Compound & Symmetry & Case & Functional & Result \\
\hline
La$_2$Ag$_2$SiAl & P3m1, No. 156 & - & PET-OMat-S (machine-learned potential) & atomic volume 25 A^3/atom \\
VTaCu$_6$Te$_8$ & P$\bar{4}$m2, No. 115 & - & HSE06 hybrid DFT & formation enthalpy -0.4 eV/atom \\
PtSn$_2$NbS$_8$ & P2/m, No. 10 & - & r2SCAN+D3(BJ) & atomic volume 22 A^3/atom \\
ordered AlP$_{0.5}$Sb$_{0.5}$ & Pmc2$_1$, No. 26 & +1.2% [001] uniaxial strain & GGA-PBEsol & wavenumber of the lowest-lying optical phonon at the Brillouin zone centre (negative if imaginary) 51.30 cm^-1 \\
AgNa$_2$PoF & P4/mmm, No. 123 & - & r2SCAN meta-GGA & ρ$_{calc}$ 6.058 g/cm3; mean NN distance 2.502 Å; average distance from Na to its 2 nearest neighbors 2.247 Å; average distance from Ag to its 2 nearest neighbors 2.592 Å \\
GaAgSc$_2$ & P4/mmm, No. 123 & - & HSE06 hybrid DFT & calculated band gap E$_g$ 0.0 eV \\
AlBNP & P3m1, No. 156 & under biaxial strain of -0.75% in the (0001) plane & r2SCAN meta-GGA & atomic volume 11 A^3/atom \\
L12 GaPt$_3$ & - & - & r2SCAN meta-GGA & DOS within ~0.2 eV of E$_F$ 0.637 states/eV per atom; mean magnitude of the group velocity on the Fermi surface 3.659 10⁵ m/s \\
Cu$_3$Ir$_2$Pt & P$\bar{6}$m2, No. 187 & - & rev-vdW-DF2 & atomic volume 14 A^3/atom \\
BAsO$_4$ & F$\bar{4}$3m, No. 216 & - & HSE06 hybrid DFT & calculated minimum vertical band gap 6.100 eV \\
L12 GaFe$_3$ & - & - & HSE06 hybrid DFT & formation enthalpy -0.1 eV/atom \\
RhPtSi & F-43m & - & r2SCAN meta-GGA & single-crystal elastic constant C44 55.66 GPa; VRH Poisson's ratio 0.338; v$_L$ (polycrystal) 5.332 km s⁻¹; speed of sound (shear waves, polycrystal) 2.640 km s⁻¹; elastic Debye temperature θ$_D$ 359.2 K \\